bare α-Al2O3(0001) slab, ordered monolayer of the sulfonic acid C8H18O3S (R-SO3H → RSO3* + H*, R = octyl, H* on a surface anion), 5.11 molecules per nm², 1 per cell by rev-vdW-DF2 (remark: this kind of calculation missed its lab check; such changes were mostly too negative) → change in work function on coating (the step in the vacuum level, with no band bending) -2.09 eV
clean monoclinic HfO2(001), ordered monolayer of the thiol C18H38S (R-SH → RS* + H*, R = octadecyl, H* on a surface anion), 3.79 molecules per nm², 1 per cell by BEEF-vdW on rev-vdW-DF2 geometries (remark: this kind of calculation missed its lab check; such changes were mostly too negative) → change in work function on coating (the step in the vacuum level, with no band bending) -1.13 eV
pristine (110) facet of W, ordered monolayer of the phosphonic acid C12H27O3P (R-PO(OH)2 → RPO3* + H2, R = dodecyl), 3.54 molecules per nm², 1 per cell by BEEF-vdW on rev-vdW-DF2 geometries (remark: this kind of calculation missed its lab check; such changes were mostly too negative) → change in work function on coating -1.49 eV
pristine (100) facet of Cu, ordered monolayer of the thiol C2H6S (R-SH → RS* + ½ H2, R = ethyl), 4.51 molecules per nm², 2 per cell by BEEF-vdW on rev-vdW-DF2 geometries (remark: this kind of calculation missed its lab check; without the metal adatoms that real thiolates bind; such changes were mostly too negative) → change in work function on coating -1.14 eV